DFT results

crystal & symmetry & functional & result \\
\hline
C12H9Br2O4P & Pc & r²SCAN+rVV10 & volume per atom 12 Å^3/atom \\
RhSn4 & Ccce & DFT-r2SCAN & main component V_zz of the EFG tensor at Rh 1.63 ×10²¹ V/m²; quadrupole asymmetry parameter for rhodium 0.38; main component V_zz of the EFG tensor at Sn 11.0 ×10²¹ V/m²; quadrupole asymmetry parameter for tin 0.73 \\
K2Ce2CoO6 & C2/m & r²SCAN+U & electron density-of-states effective mass 16 m_e; effective density of states at the conduction band edge at room temperature 1.6e+21 cm⁻³; separation between the lowest conduction band and the next one of the same spin 0.02 eV; spin splitting between the conduction band edges 0.01 eV; m_h* 7.5 m_e; hole density-of-states effective mass 4.3 m_e \\
Cs4Ag3SrF12 & Im-3m & DFT-r2SCAN & shortest Ag–F bond length 2.15 angstrom; shortest Sr–F bond length 2.36 angstrom; shortest Cs–F bond length 3.19 angstrom \\